First-principles data

Formula & Space group & Functional & Result \\
\hline
KTbSe4 & #125 & DFT (PBE) & volume 27.7 Å^3/atom \\
K2BeF4 & Fd-3m & DFT (r2SCAN) & ρ_calc 2.67 g/cm^3; decomposition energy ΔE_d (compound minus competing phases) 159 meV/atom; atomisation energy per atom 4.45 eV atom⁻¹ \\
Zr6Ti7B16 & #166 & DFT (r2SCAN) & volume 11.2 Å^3/atom \\
Sr2CuSi3 & #191 & DFT (r2SCAN) & volume 22.6 Å^3/atom \\
Cs3FeBr5 & #140 & r2SCAN+rVV10 & enthalpy of formation -1.63 eV atom⁻¹ \\
ScNiBe2 & #12 & DFT (PBE) & G 55 GPa; modulus of elasticity 142 GPa \\
CsFe2O4 & P-62c & r2SCAN+U & net magnetic moment μ 0.00 Bohr magnetons per atom \\
Cs2CoCl6 & #225 & r2SCAN+U & volume 29.9 Å^3/atom \\
NaLaS2 (sodium lanthanum sulfide) & #166 & r2SCAN+rVV10 & ρ_calc 3.74 g/cm^3; decomposition energy ΔE_d (compound minus competing phases) -43 meV/atom; atomisation energy per atom 5.01 eV atom⁻¹ \\
HgAu2S2 & P21 & DFT (r2SCAN) & enthalpy of formation -0.16 eV atom⁻¹ \\
TlAgTe & #216 & DFT (PBEsol) & net magnetic moment μ 0.00 Bohr magnetons per atom \\
YIr & #194 & DFT (PBE) & net magnetic moment μ 0.00 Bohr magnetons per atom \\